NiLuZn (P-62m) by DFT (r2SCAN) → heat of formation -0.3 eV per atom
intermetallic Hf4Mo (I4/m) by DFT (r2SCAN) → heat of formation 0.0 eV per atom